DFT results

monoclinic HfO2(001) sandwiched between TiN(111) electrodes, O atom (bonded to 3 Hf at 2.03 to 2.57 Å and 1 Ti at 2.16 Å; 2.4 Å into the monoclinic HfO2(001) from the electrode's outer plane) in a stack
functional: r2SCAN ΔSCF
remark: atoms' shifts narrowly missed their lab check; one small model of the interface; the oxide's binding energies are probably too high
core-level O 1s binding energy (from the Fermi level, calibrated to one measured line): 530.81 eV

a 6-atom Mo cluster on monolayer MoTe2, lowest form found, unreacted with the surface
functional: HSE06+D3(BJ)//r2SCAN+rVV10
remark: the same calculation in r2SCAN+rVV10 missed its lab check; an atom lies within the surface; includes the cost of raising sunken adatoms to the surface; rests on an intact structure that is metastable against reacting with the surface; the program warned about an electronic state
binding energy per atom against isolated adatoms (positive if bound): -0.57 eV

clean Cu(111), tetrakis(dimethylamido)hafnium adsorbed on a full inhibitor layer of (dimethylamino)dimethyl(octyl)silane (bound by SiMe2(nOct)(NMe2) → SiC12H28N* + ½ H2; 1.3 per nm²), less one molecule per cell,, in-plane cell area 1.48 nm²
functional: transition-state theory on rev-vdW-DF2//r2SCAN+rVV10
remark: not checked against measurements; with estimated vibrations
Arrhenius activation energy of molecular desorption (250 °C): 1.09 eV
log10 of the rate constant of molecular desorption in s⁻¹ (150 °C): 9.3
log10 of the rate constant of molecular desorption in s⁻¹ (250 °C): 11.8

SiH3SiH2 adsorbed on Si-terminated CoSi2(111) precovered with 5.4 SiCl per nm², 1.12 nm² cell
functional: rev-vdW-DF2
shortest bond from adsorbate Si to surface Co: 2.36 Å
shortest bond from adsorbate Si to surface Si: 2.79 Å
longest Si-H bond length within the adsorbate: 1.51 Å
Si-Si bond length within the adsorbate: 2.38 Å

S occupying Ti sites at the (113) twin plane in C54 TiSi2, 2.79 solute atoms per nm², with a the shortest axis and c the longest
functional: LAK + Landauer transport
remark: the same calculation in r2SCAN missed its lab check on pure metals' clean boundaries; may not be converged
specific resistance added to the clean boundary's: 1.17 fΩ m²
specific resistance: 2.83 fΩ m²
mean electron reflection probability: 63.1 %
Landauer conductance per area: 0.2230 ×10¹⁵ S/m²

Ru(acac)2(CO)2 adsorbed on Ru(0001) precovered with 1.9 acac per nm², 1.59 nm² cell, acac: acetylacetonate
functional: rev-vdW-DF2
remark: a rough estimate, and no saddle
energy to press the molecule through the layer, relative to the gas: 0.22 eV

dissociation of adsorbed Al(CH3)2BrCl into adsorbed Al(CH3)2Cl and an adsorbed Br atom on Al-terminated γ-TiAl(110)
functional: rev-vdW-DF2
Al-Br distance in the transition state (breaking bond): 2.76 Å
magnitude of the transition state's imaginary frequency (rigid slab): 65 cm-1
net Bader charge on the adsorbate in the transition state: -0.99 e
zero-point correction to the forward barrier: -0.01 eV

the gas-phase reaction TiCp(NMe2)3 + SiH4 → TiCpH(NMe2)2 + SiH3(NMe2)
functional: r2SCAN-D4//PBE0-D3(BJ)
remark: not checked against measurements; a lower saddle may have been missed
activation enthalpy at 298 K (one step, from separated reactants): 81.2 kJ/mol

4H-silicon carbide, diffusion of C-site B via C vacancies, path: the lowest for long-range travel within one plane, charge +1
functional: r2SCAN
remark: a rival form or path lies close; not checked against measurements
migration volume (positive if pressure raises the barrier): 2.6 Å³
slope of the migration barrier with tensile biaxial strain in the (001) plane: -80 meV/%
slope of the migration barrier with tensile strain under uniaxial stress along [100] (minimum over orientations): -187 meV/%
slope of the migration barrier with tensile strain under uniaxial stress along [100] (maximum over orientations): 144 meV/%

HfO2/SiO2 dielectric stack on the (001) surface of Si0.75Ge0.25 constrained in plane to the Si lattice constant, O atom (bonded to 2 Si at 1.61 to 1.63 Å with an angle of 147°; 2.6 Å into the amorphous SiO2 from the Si0.75Ge0.25/SiO2 interface at the channel's lower face) in a stack
functional: PBEsol ΔSCF on HSE06 geometries
remark: atoms' shifts narrowly missed their lab check; one small model of the interface; the alloy is an ordered stand-in
core-level O 1s binding-energy shift (relative to the mean line inside the amorphous SiO2 on the channel's upper face): 0.00 eV
initial-state part of the O 1s shift (relative to the mean line inside the amorphous SiO2 on the channel's upper face): 0.05 eV
final-state (screening) part of the O 1s shift (relative to the mean line inside the amorphous SiO2 on the channel's upper face): -0.05 eV

clean Mo(110), reaction C4H10N* → C4H9* + HN* at a full inhibitor layer of butylamine (bound by BuNH2 → C4H10N* + ½ H2; 5.9 per nm²), in-plane cell area 1.54 nm²
functional: transition-state theory on rev-vdW-DF2//r2SCAN+rVV10
remark: r2SCAN+rVV10 missed its lab check on layers' densities and losses; the products may lie far above their lowest places; with estimated vibrations
log10 of the reverse rate constant in s⁻¹ (250 °C): -0.9

InGaZnO4 (R3m) doped with tantalum to 7.7×10²⁰ atoms/cm³ (6.25% of the indium sites), crystalline, separate Ga and Zn layers, periodic dopants (q = 0), undoped r2SCAN cell, w/o SOC
functional: TASK on r2SCAN geometries
remark: the same calculation in HSE06 missed its lab check
rise of the absorption edge (undoped host with as many electrons in rigid bands): 1.362 eV
optical effective mass (undoped host with as many electrons in rigid bands): 0.507 m_e
unscreened plasma energy (undoped host with as many electrons in rigid bands): 2.04 eV

gaseous Zn(OAc)2⁺, doublet, rearranged, cation of: bis(acetato)zinc
functional: ωB97X-D3(BJ)
shortest Zn-O distance: 1.904 Å

N on O's site in amorphous In-Ga-Zn oxide (In:Ga:Zn = 2:1:3), at an O site originally bonded to Zn at 1.98 Å, Zn at 2.08 Å, In at 2.17 Å, In at 2.22 Å
functional: r2SCAN
remark: a learned potential made the glass; not checked against measurements, and a related check on crystals missed; a single hole may be bound too weakly; one site in one model
transition level below conduction band (+1/0): 0.85 eV
transition level below conduction band (0/-1): 0.36 eV
transition level above valence band (+1/0): 0.27 eV
transition level above valence band (0/-1): 0.76 eV

solid Co(tmeda)(hfac)2, molecular solid, space group: P21/c, formula units per primitive cell: 4
functional: r2SCAN-D4//rev-vdW-DF2
remark: the same calculation in rev-vdW-DF2 missed its lab check on differences between like compounds
static sublimation energy (no vibrations): 122.9 kJ/mol
sublimation enthalpy at 298 K (estimated as the static energy minus 2RT): 118.0 kJ/mol
D4 dispersion part of the static sublimation energy: 73.7 kJ/mol

amorphous In-Ga-Zn oxide (In:Ga:Zn = 4:2:3), In atom (bonded to 6 O at 2.09 to 2.47 Å), defect-free, quenched sample 3
functional: LAK on r2SCAN geometries
remark: such values missed their lab check, which had only other elements; a learned potential made the glass
quadrupole coupling C_Q of ¹¹⁵In: -230 MHz

pseudomorphic Al0.25Ga0.75N on GaN(0001), N atom (bonded to 4 Ga at 1.94 to 1.95 Å; 1.0 Å into the GaN from the interface at the N face (000-1) of GaN) in a stack
functional: r2SCAN ΔSCF on HSE06 geometries
remark: atoms' shifts narrowly missed their lab check; one small model of the interface; the alloy is an ordered stand-in
core-level N 1s binding-energy shift (relative to the mean line inside the GaN): -0.04 eV

H-terminated Si(100)-(2×1) (one H per dimer atom), band of the antisymmetric C-H stretch of CH3 bonded to C (6 modes per cell) at the reacting site after the step Si-H* + Hf(NEtMe)4 → Si-Hf(NEtMe)3* + HNEtMe, 1.2 nm² per periodic cell
functional: PBEsol
remark: not checked against measurements; the product may have lower forms
infrared intensity (per cell, field normal to the surface): 20 km/mol

tungsten (W) (Im-3m), vanadium substitutional
functional: RPBE + defect scattering theory
remark: spin-orbit coupling would change it
residual resistivity in the dilute limit: 0.159 μΩ cm per at.%

(11-21) TB in TaN (WC structure)
functional: PBEsol + Landauer transport
remark: the same calculation in r2SCAN missed its lab check on pure metals' clean boundaries; sensitive to the cell, as the crystal has few channels
specific resistance: 45.7 fΩ m²
mean electron reflection probability: 66.4 %
Landauer conductance per area: 0.01451 ×10¹⁵ S/m²

β-silicon nitride, Mg in an interstitial position, μ_i = μ_i(pure element) for every species
functional: HSE06
remark: a lower state may be missing; not checked against measurements
formation energy with Fermi level in mid gap: 2.33 eV
most stable charge with Fermi level in mid gap: 2 e
formation energy with Fermi level at valence band top (charge +2): -3.44 eV
formation energy with Fermi level at valence band top (charge +1): 0.73 eV
formation energy with Fermi level at valence band top (charge 0): 5.32 eV

amorphous Al2O3 with 7.2 OH per nm², MoO2Cl2 adsorbed on a full inhibitor layer of (dimethylamino)trimethylsilane (bound by SiMe3(NMe2) + H* → SiC3H9* + C2H7N; 2.7 per nm²), less one molecule per cell,, 1.11 nm² cell
functional: optB88-vdW//r2SCAN+rVV10
remark: not checked against measurements; one patch of a glass that a learned potential made; the slab has a lower form
molecular adsorption energy (negative if bound): -1.49 eV

α-cristobalite SiO2(101) slab with single (Q3) silanols at a coverage of 4.9 nm⁻², Al atom (bonded to C, and to O of the surface) of intact adsorbed AlMe, at a coverage of 0.61/nm²
functional: PBEsol ΔSCF on r2SCAN+rVV10 geometries
remark: its lab check passed, but had no case like this; its calibration, in a metal, may not carry over
core-level Al 2p3/2 binding energy (from the vacuum level of the adsorbate-free surface, calibrated to one measured line): 78.62 eV

bare GaN film surface, (10-10) orientation, reaction HfCl4 → HfCl3* + Cl* (dissociative adsorption), in-plane supercell area 0.99 nm²
functional: transition-state theory on rev-vdW-DF2//r2SCAN+rVV10
remark: r2SCAN+rVV10 missed its lab check on barriers
log10 of the rate constant of crossing the barrier in s⁻¹ (from the adsorbed state, 100 °C): 9.2
log10 of the rate constant of crossing the barrier in s⁻¹ (from the adsorbed state, 200 °C): 10.0
log10 of the rate constant of crossing the barrier in s⁻¹ (from the adsorbed state, 300 °C): 10.6
log10 of the rate constant of crossing the barrier in s⁻¹ (from the adsorbed state, 400 °C): 10.9